At the r²SCAN+rVV10 level, P-4m2 CdZnTe2(100) [zincblende (110)] on P63/mmc MoSe2(0001) shows an interfacial work of separation of 0.219 J/m2, a closest atomic contact across the interface of 3.48 Å and an interface dipole Δ of -0.0281 eV.